DFT results

[LAK on r2SCAN geometries] amorphous InGaZnO4, Zn atom (bonded to 4 O; 2.36 Å from the defect) at interstitial H (charge -1; as a hydroxyl; nearest metals Zn at 2.4 Å, Zn at 2.4 Å, Zn at 2.4 Å, Zn at 2.9 Å and Zn at 3.0 Å) (remark: such values missed their lab check; a learned potential made the glass; metals trap two of the electrons, and in HSE06 such forms are almost never as stable as charge +1; includes a lasting rearrangement of the glass; the sign means little, as η is near 1): ⁶⁷Zn NQCC (C_Q) = -20.2 MHz